At the DFT-HSE06 level, trigonal Ag2Pd3Mg in P-3m1, #164 (remark: without LO-TO splitting) shows a top optical phonon of 236 cm⁻¹.